DFT results

DFT (r2SCAN) gives a Ga atom (bonded to 4 O; 3.89 Å from the defect) at an O vacancy holding one H (charge +1; as H on metal; the missing O was bonded to 1 In, 2 Ga and 1 Zn; nearest metals Ga at 1.8 Å, Ga at 2.1 Å, In at 2.2 Å, Zn at 2.4 Å and Zn at 3.6 Å) in amorphous In-Ga-Zn oxide (In:Ga:Zn = 1:2:1) (remark: such values missed their lab check; a learned potential made the glass; the sign means little, as η is near 1) a ⁷¹Ga quadrupole coupling C_Q (eQV_zz/h) of -9.0 MHz and an asymmetry ηQ of the quadrupole coupling tensor of 0.95.

scalar-relativistic r2SCAN predicts that an isolated pair of neutral Br and Sb atoms (lowest electronic state found, the interaction energy over the bare nuclei's repulsion) (remark: not checked against measurements) has a screening function at an interatomic distance of 2.2 Å of -0.000183 and a screening function at an interatomic distance of 2.4 Å of -0.000266.

r2SCAN+rVV10 gives the etch step (*N)3Si(NH2) + H2O(g) → (*N)3Si(OH) + NH3(g) (H2O replacing NH2) on β-Si3N4(10-10) with 4.5 NH2 and 4.5 NH per nm² (1.32 nm² cell) (remark: this method missed its lab check on barriers) an activation barrier relative to the adsorbed reactants of 1.25 eV, a ΔE‡ measured from the separated reactants of 0.66 eV and a backward barrier from the surface-bound products of 1.75 eV.

transition-state theory on r2SCAN+rVV10 predicts that the reaction Hf-O + H2 → Hf-H + H-O of one molecule with one Hf-O bond in non-crystalline HfSiO4 (at one 1.94 Å bond picked for a low transition state and for a low product, with the attacked Hf bonded to 7 O, and the leaving O to 2 Hf at an angle of 122° to the bond) (remark: not checked against measurements; a learned potential made the glass; other bonds change too; the attacked bond doesn't fully break; no tunnelling or back reaction) has a log10 prefactor (s⁻¹, incl. ZPE term, 25 °C) of 13.3, a log10 prefactor (s⁻¹, incl. ZPE term, 400 °C) of 12.8 and a log10 prefactor (s⁻¹, incl. ZPE term, 900 °C) of 12.6.